{"compound": "Si(110), with one H on each top Si atom", "system": "etch step (*Si)(*SiH)SiCl2 + HCl(g) → (*Si)SiCl3 + *SiH2 (HCl breaking the Si-Si chain bond; once the site has reacted with 1 HCl), 1.25 nm² cell", "method": "r²SCAN+rVV10", "remark": "its k-points omit Γ, so the gap may be too wide", "theoretical gap of the thin slab with its surface states (before the step) [eV]": 2.03, "theoretical gap of the thin slab with its surface states (at the transition state) [eV]": 1.68, "theoretical gap of the thin slab with its surface states (with the products adsorbed) [eV]": 1.67}
{"compound": "low-cristobalite SiO2(101) carrying 4.9 single silanol (≡Si–OH) sites per nm²", "system": "etch step (*O)3Ti(OH) + HF(g) + H2O(g) → (*O)3TiF + H2O(g) + H2O(g) (HF replacing OH, with H2O as the proton's relay; Ti in place of the reacting Si atom), 1.63 nm² surface cell", "method": "HSE06-D3(BJ)//r²SCAN+rVV10", "remark": "the saddle covers only a later part of the step", "theoretical gap of the thin slab with its surface states (at the transition state) [eV]": 6.03}
{"compound": "H-saturated Si(001)-(2×1) surface", "system": "reaction GaCH3(g) + H* → GaH(CH3)* (insertion in a surface bond) at a surface Ge atom next to Si, 2.36 nm² supercell", "method": "HSE06-D3(BJ)//r²SCAN+rVV10", "remark": "its k-points omit Γ, so the gap may be too wide", "theoretical gap of the thin slab with its surface states (before the step) [eV]": 2.42, "highest occupied level of the slab (before the step, relative to vacuum) [eV]": -5.61, "lowest unoccupied level of the slab (before the step, relative to vacuum) [eV]": -3.20, "theoretical gap of the thin slab with its surface states (at the transition state) [eV]": 1.78, "theoretical gap of the thin slab with its surface states (with the products adsorbed) [eV]": 2.42}
{"compound": "uncovered (10-10) surface of beta-phase Si3N4", "system": "etch step HF(g) → F (on 1 Si) + H (on 1 N), with the surface's N-Si parted (HF splitting its H-F bond, starting over Si and N), 1.32 nm² surface cell", "method": "HSE06-D3(BJ)//r²SCAN+rVV10", "remark": "the product has a lower form", "theoretical gap of the thin slab with its surface states (with the products adsorbed) [eV]": 2.67}